First-principles data

LiNiVO4 in Imma by r2SCAN+U => free path beyond which half of the heat is carried at 300 K by the Boltzmann equation in r2SCAN+U 33.9 nm, share of the heat-carrying phonons' scattering that is by four-phonon collisions at 300 K by the Boltzmann equation in r2SCAN+U 6.0 %
hübnerite (WMnO4) by r2SCAN+U => free path beyond which half of the heat is carried at 300 K by the Boltzmann equation in r2SCAN+U 20.7 nm, share of the heat-carrying phonons' scattering that is by four-phonon collisions at 300 K by the Boltzmann equation in r2SCAN+U 5.0 %
wolframite-type MoMnO4 by r2SCAN+U => free path beyond which half of the heat is carried at 300 K by the Boltzmann equation in r2SCAN+U 11.5 nm, share of the heat-carrying phonons' scattering that is by four-phonon collisions at 300 K by the Boltzmann equation in r2SCAN+U 5.9 %, rise in the lattice thermal conductivity in r2SCAN+U at 300 K with one isotope of each element 0.65 %
V(PO4)F in C2/c by r2SCAN+U => free path beyond which half of the heat is carried at 300 K by the Boltzmann equation in r2SCAN+U 27.2 nm, share of the heat-carrying phonons' scattering that is by four-phonon collisions at 300 K by the Boltzmann equation in r2SCAN+U 10.0 %
Cr2Ca2O5 in Ima2 by r2SCAN+U => free path beyond which half of the heat is carried at 300 K by the Boltzmann equation in r2SCAN+U 13.9 nm, share of the heat-carrying phonons' scattering that is by four-phonon collisions at 300 K by the Boltzmann equation in r2SCAN+U 14.3 %, share of the lattice thermal conductivity in r2SCAN+U at 300 K that is left in grains of 50 nm 73.9 %
MnNiBi2O6 in C2/c by r2SCAN+U => free path beyond which half of the heat is carried at 300 K by the Boltzmann equation in r2SCAN+U 22.7 nm, share of the heat-carrying phonons' scattering that is by four-phonon collisions at 300 K by the Boltzmann equation in r2SCAN+U 14.0 %, share of the lattice thermal conductivity in r2SCAN+U at 300 K that is left in grains of 50 nm 69.1 %
MoO5P in Cc by r2SCAN+U => free path beyond which half of the heat is carried at 300 K by the Boltzmann equation in r2SCAN+U 29.1 nm, share of the heat-carrying phonons' scattering that is by four-phonon collisions at 300 K by the Boltzmann equation in r2SCAN+U 18.0 %, rise in the lattice thermal conductivity in r2SCAN+U at 300 K with one isotope of each element 0.8 %
CrBaTeO6 in C2 by r2SCAN+U => free path beyond which half of the heat is carried at 300 K by the Boltzmann equation in r2SCAN+U 17.7 nm, share of the heat-carrying phonons' scattering that is by four-phonon collisions at 300 K by the Boltzmann equation in r2SCAN+U 5.1 %, rise in the lattice thermal conductivity in r2SCAN+U at 300 K with one isotope of each element 0.4 %
double perovskite FeMn2SbO6 by r2SCAN+U => free path beyond which half of the heat is carried at 300 K by the Boltzmann equation in r2SCAN+U 14.4 nm, share of the heat-carrying phonons' scattering that is by four-phonon collisions at 300 K by the Boltzmann equation in r2SCAN+U 23.7 %, share of the lattice thermal conductivity in r2SCAN+U at 300 K that is left in grains of 50 nm 74.1 %
FeSeO3F in P21/c by r2SCAN+U => free path beyond which half of the heat is carried at 300 K by the Boltzmann equation in r2SCAN+U 45.9 nm, share of the heat-carrying phonons' scattering that is by four-phonon collisions at 300 K by the Boltzmann equation in r2SCAN+U 10.3 %
MnNdO4 in I41/amd by r2SCAN+U => free path beyond which half of the heat is carried at 300 K by the Boltzmann equation in r2SCAN+U 48.8 nm, share of the heat-carrying phonons' scattering that is by four-phonon collisions at 300 K by the Boltzmann equation in r2SCAN+U 8.0 %
Fe3MnO5 in Cmcm by r2SCAN+U => free path beyond which half of the heat is carried at 300 K by the Boltzmann equation in r2SCAN+U 16.1 nm, share of the heat-carrying phonons' scattering that is by four-phonon collisions at 300 K by the Boltzmann equation in r2SCAN+U 9.3 %
Pa4MnO10 in I4/m by r2SCAN+U => free path beyond which half of the heat is carried at 300 K by the Boltzmann equation in r2SCAN+U 4.4 nm, share of the heat-carrying phonons' scattering that is by four-phonon collisions at 300 K by the Boltzmann equation in r2SCAN+U 11.0 %
VSnO4 in Cmmm by r2SCAN+U => free path beyond which half of the heat is carried at 300 K by the Boltzmann equation in r2SCAN+U 33.8 nm, share of the heat-carrying phonons' scattering that is by four-phonon collisions at 300 K by the Boltzmann equation in r2SCAN+U 5.4 %
Mn3Mg2O8 in R-3m by r2SCAN+U => free path beyond which half of the heat is carried at 300 K by the Boltzmann equation in r2SCAN+U 69.2 nm, share of the heat-carrying phonons' scattering that is by four-phonon collisions at 300 K by the Boltzmann equation in r2SCAN+U 3.9 %
V4Mn3Cs3O16 in P-1 by r2SCAN+U => free path beyond which half of the heat is carried at 300 K by the Boltzmann equation in r2SCAN+U 2.1 nm, share of the heat-carrying phonons' scattering that is by four-phonon collisions at 300 K by the Boltzmann equation in r2SCAN+U 20.5 %, rise in the lattice thermal conductivity in r2SCAN+U at 300 K with one isotope of each element 0.2 %